Simulation summary

Compound; Space group; Theory; Average distance from N to its 2 nearest neighbors [Å]
Ni₂La₂O₃N; Fmmm; DFT-r2SCAN; 1.901